Crystal & Symmetry & Case & Method & Remark & Result \\
\hline
tetragonal InSe$_4$Y$_5$ & I4/m & neutral V$_\text{Y}$ center (next to 1 In and 5 Se), 30-atom supercell, referenced to the pure elements & SevenNet-0 (machine-learned potential) & - & formation enthalpy 1.3 eV \\
rhombohedral Ca$_2$PRh$_3$ & R$\bar{3}$m & neutral Ca$_\text{Rh}$ center, 24-atom supercell, referenced to the pure elements & DFT-PBEsol & - & formation enthalpy 2.0 eV \\
cubic InPtZnZr & F$\bar{4}$3m & (1 1 0) facet, film thickness 6.9 Å & hybrid DFT (HSE06) & - & computed E$_{gap}$ 0.0 eV \\
tetragonal HgTi & P4/mmm & (1 0 1) facet, film thickness 14.4 Å & vdW-DF-cx & doubtful & magnetization M 0.4 Bohr magnetons per atom \\
hexagonal Pb$_3$SbZr$_5$ & P6$_3$/mcm & Mg$_\text{Pb}$ center, substituted fraction x = 1/12 & hybrid DFT (HSE06) & - & DOS near E$_F$ (about ±0.4 eV) 0.439 states/eV per atom \\
orthorhombic Ir$_2$Pt & Cmcm & (0 1 0) facet, film thickness 11.6 Å & DFT (LDA) & doubtful: it includes the strain energy of another functional's geometry & surface energy per unit area 2.7 J m⁻² \\
413 MAX phase AlN$_3$Ti$_4$ & - & Cr$_\text{Al}$ center, doped with 25% chromium & DFT (r2SCAN) & doubtful: the moment doesn't fit the electron count, so bands are partly filled on this k-mesh & computed highest occupied to lowest unoccupied eigenvalue gap 0.000 eV \\
cubic AgAuSn & F$\bar{4}$3m & (1 1 0) facet, film thickness 6.8 Å & mBEEF & doubtful: it includes the strain energy of another functional's geometry & surface energy per unit area 0.7 J m⁻² \\
tetragonal Co$_5$CuGa$_4$ & P4/mmm & - & hybrid DFT (HSE06) & - & computed E$_{gap}$ 0.0 eV \\
tetragonal Pt$_8$Ru & I4/mmm & - & PET-OMat-S (machine-learned potential) & - & second-order elastic constant C$_{44}$ 88.50 GPa; ν (Hill average) 0.374; v$_L$ (polycrystal) 4.047 km/s; speed of sound (shear waves, polycrystal) 1.814 km/s; Debye temperature from elastic constants 244.8 K \\
monoclinic MgO$_4$Ru & P2/c & (0 0 1) facet, film thickness 7.6 Å & HSE03 & doubtful & computed minimum vertical band gap 0.714 eV \\
IrZn2Ge & - & (0001) film, about 8 Å thick (on the ordered crystal's own axes) & hybrid DFT (HSE06) & - & computed E$_{gap}$ 0.0 eV \\